Calculated properties

We ran RPBE on N at the Σ3 (112)[1-10] symmetric tilt grain boundary of bcc Mo (solute concentration at the boundary of 1 atom/0.73 nm²) (remark: the same calculation in r2SCAN missed its lab check) and found that its segregation energy at the most stable site, relative to an interstitial site in bulk Mo (negative = favorable segregation) is -1.34 eV.